First-principles data

At the transition-state theory on HSE06-D3(BJ)//r2SCAN+rVV10 with a ωB97M-V cluster correction level, the etch step (*Si)2SiCl2 → the surface without it + SiCl2(g) (SiCl2 leaving; once the site has reacted with 1 HCl) on Si(100)-(2×1), with one Cl on each dimer atom (1.18 nm² cell) (remark: r2SCAN+rVV10 missed its lab check on barriers; includes the strain of a crowded layer; the products lie above the transition state) shows a log10(k/s⁻¹) for barrier crossing at 25 °C of -30.1, a log10(k/s⁻¹) for barrier crossing at 250 °C of -11.3 and a log10(k/s⁻¹) for barrier crossing at 600 °C of -1.3. At the rev-vdW-DF2 level, outward diffusion of O at the Ru/Si-terminated CsCl-type RuSi(110) surface (O areal density 1.4 nm⁻², from the energetically preferred site 2.15–4.3 Å below the surface to that in the top 2.15 Å) (remark: not checked against measurements) shows a ZPE-uncorrected overall barrier of 0.50 eV, a ZPE correction to the activation energy of -0.03 eV and a prefactor of the rate constant at 300 °C of 8.1e+12 s⁻¹. At the LDA level, antipolar orthorhombic (Pbca) HfO2 with Al on 6.25% of the cation sites, Sc on 6.25% of the cation sites and compensating vacancies on 3.12% of the O sites (stress-free, one quasi-random Hf28Al2Sc2O62 cell) (remark: not checked against measurements) shows a shortest pseudocubic lattice parameter of 4.950 Å, an intermediate pseudo-cubic cell parameter of 4.988 Å and a largest of the three pseudocubic cell lengths of 5.127 Å. At the HSE06 on r2SCAN geometries level, an O atom (bonded to 2 In and 1 Ga; 3.10 Å from the defect) at an O vacancy holding two H (charge 0; as two H on metals; the missing O was bonded to 3 Ga; nearest metals Ga at 1.6 Å, Ga at 2.1 Å, Ga at 2.8 Å, Ga at 2.9 Å and Zn at 3.3 Å) in a-InGaZnO₄ (cooling rate 3 K/ps) (remark: such values missed their lab check; a learned potential made the glass; includes a lasting rearrangement of the glass) shows a C_Q(¹⁷O) of -5.54 MHz. At the scalar-relativistic CCSD(T) level, a free pair of neutral yttrium and gold atoms (lowest potential curve found, separated-atom asymptote set to zero) (remark: not checked against measurements) shows an energy relative to the separated atoms at R = 1.4 Å of 41.41 eV, an energy relative to the separated atoms at R = 1.5 Å of 26.47 eV, an energy relative to the separated atoms at R = 1.6 Å of 16.67 eV, an energy relative to the separated atoms at R = 1.8 Å of 5.560 eV, an energy relative to the separated atoms at R = 2 Å of 0.394 eV and an energy relative to the separated atoms at R = 2.2 Å of -1.979 eV. At the transition-state theory on r2SCAN+rVV10 level, the reaction Si-CH3 + H2S → Si-SH + CH4 of one molecule with one Si-CH3 bond in a-SiCN:H with 39 at.% H (modeled as Si₃₆N₂₂C₂₈H₅₄) (scissile bond of 1.88 Å chosen to give a low-energy transition structure, attacked Si center bearing 1 N and 3 C, departing C bearing 3 H and 1 Si, angled 106°, 112° and 116° from that bond) (remark: not checked against measurements; the glass is a bond-switching model; no tunnelling or back reaction) shows a log10 of the attempt frequency in s⁻¹ at 25 °C, including the zero-point energy factor of 12.1, a common logarithm of the rate constant in s⁻¹ at T = 400 °C, given a molecule neighboring the bond of -2.8, a log10 of the reaction rate per bond in s⁻¹ at 400 °C, in equilibrium with the gas at 1 bar of -6.5, a log10 of the attempt frequency in s⁻¹ at 400 °C, including the zero-point energy factor of 12.0, a common logarithm of the rate constant in s⁻¹ at T = 900 °C, given a molecule neighboring the bond of 3.5 and a log10 of the reaction rate per bond in s⁻¹ at 900 °C, in equilibrium with the gas at 1 bar of -1.1. At the r2SCAN+rVV10 level, t-ZrO₂ (P42/nmc) (epitaxial constraint: polar phase (011), biaxial strain +2%, orientation chosen by lowest energy for this phase) (remark: not checked against measurements) shows a shortest pseudocubic lattice parameter of 5.083 Å, an intermediate pseudo-cubic cell parameter of 5.084 Å and a largest of the three pseudocubic cell lengths of 5.376 Å. According to harmonic transition-state theory on r2SCAN+rVV10//rev-vdW-DF2, splitting of chemisorbed CH₃C(CH₃)C(CH₃)CH₃ into adsorbed CH₃C(CH₂)C(CH₃)CH₃ and a hydrogen adatom on Al-terminated RuAl(100) (remark: the same calculation in rev-vdW-DF2 missed its lab check on barriers) has a log10 k_fwd (s⁻¹) at 200 °C of 2.7, a log10 k_fwd (s⁻¹) at 300 °C of 4.5, a log10 k_fwd (s⁻¹) at 400 °C of 5.7, a lg(k_rev/s⁻¹) at 300 °C, site-normalised, unit coverages of 0.1 and a log10 of the fraction of gas-phase collisions with the surface that lead to reaction at 300 °C of -10.6. According to r2SCAN+rVV10, the etch step (*Ge)2(*GeH)GeH + H2O(g) → (*Ge)2GeH(OH) + *GeH2 (H2O breaking the Ge-Ge dimer bond) on H-Ge(100) surface (2×1, 1 H on each dimer atom) (1.28 nm² slab model) has a Ge-O distance at the transition state (a bond that the reaction forms) of 2.20 Å, a Ge-H distance at the transition state (a bond that the reaction forms) of 2.37 Å, an oxygen–hydrogen separation in the transition state for the bond that breaks of 0.99 Å and a TS bond distance of the Ge–Ge bond cleaved in the reaction of 3.21 Å. At the r2SCAN-D4/SMD//B3LYP-D4 level, the wet-etch step in which aqueous H₂F₃⁻ breaks the Si-O bond of the SiO₂ cluster model SiF₃-OSiH₃ (3 extra explicit H2O, [etchant] = 1 M, associative pathway) (remark: this method missed its lab check) shows a free energy of the Si–O bond-breaking transition state TS4 relative to the isolated reactants at 25 °C of -20.4 kJ mol⁻¹ and a ΔG of the product complex vs. separated reactants (25 °C) of -44.8 kJ mol⁻¹. At the r2SCAN-D4/SMD//B3LYP-D4 level, the aqueous cleavage of the Si-As bond of Si(OH)3-AsH2 (a cluster model of arsenic-doped silicon) by water (model with 3 extra explicit waters, reacting associatively in pure water) (remark: this method missed its lab check) shows a Gibbs energy of activation at 25 °C taken as the largest increase from the reactants or any preceding minimum of 68.5 kJ mol⁻¹ and a log10(k_Eyring/s⁻¹) per bond at 25 °C in pure water of 0.8. According to a collision-limit estimate on r2SCAN-D4//PBE0-D3(BJ), the gas-phase reaction Co(guan)3 → Co(guan)2 + guan (guan: N,N'-diisopropyl-2-dimethylamidoguanidinato) (remark: not checked against measurements; the functionals disagree widely; a ground state's spin is unsure) has an upper limit of log10 k∞ (k∞ in s⁻¹) at 200 °C of 7.2, an upper limit of log10 k∞ (k∞ in s⁻¹) at 300 °C of 10.1 and an upper limit of log10 k∞ (k∞ in s⁻¹) at 400 °C of 12.0. According to B3LYP-D4/C-PCM, the first transition state in the aqueous cleavage of the Si-O bond of SiF-O at a corner of the cage Si4O6, whose other corners bear H (a cluster model of SiO2) by water (3 further explicit waters, in pure water, associative path; at this point: Si-O forms) has a Si–O(leaving group) distance of 1.644 Å, an absolute value of the imaginary frequency of 71 1/cm, a silicon–oxygen separation along the forming bond of 2.552 Å and an attack angle relative to the bond to the leaving group of 77 degrees. At the r2SCAN+rVV10//rev-vdW-DF2 level, SiH₂CH₃ adspecies on the Si termination of C54 TiSi₂(111) (remark: the same calculation in rev-vdW-DF2 missed its lab check) shows a formation energy relative to CH₄(g), SiH₄(g) and H₂(g) of -0.30 eV. According to r2SCAN ΔSCF, a Mo atom (bonded to 1 O at 2.31 Å, 10 Mo at 2.56 to 3.30 Å and 1 Si at 2.80 Å; 3.9 Å from the defect's centre; 0.3 Å outside the electrode's outer plane) at Cl on O's site (2.0 Å into the amorphous SiO2 from the electrode's outer plane) in a stack of Mo(110)/a-SiO₂/Mo(110) stack with 1.8 extra O atoms per nm² (remark: atoms' shifts narrowly missed their lab check; one small model of the interface; the stack has a lower, rebuilt form; includes a wider rearrangement of the stack; atoms move off their sites) has a Mo 3d binding energy shift with respect to the same atom without the defect of 0.12 eV. According to r2SCAN, the P21/c monoclinic phase of Hf₀.₅Zr₀.₅O₂ with Ge dopants occupying 6.25% of cation sites (-3% biaxial strain relative to the polar phase's (001) plane, lowest-energy orientation for this phase, one Hf₁₅Zr₁₅Ge₂O₆₄ SQS cell) (remark: not checked against measurements) has an orientationally averaged static dielectric constant, clamped cell of 18.2, an out-of-plane static permittivity at fixed strain, long axis along the film normal and twofold axis in plane of 15.5, an average ion-clamped dielectric constant ε_∞ of 4.71, a lowest principal static dielectric constant at constant strain of 15.2, a median principal value of the static relative permittivity tensor, constant strain of 19.3 and a maximum principal static dielectric constant, strain-clamped of 20.1.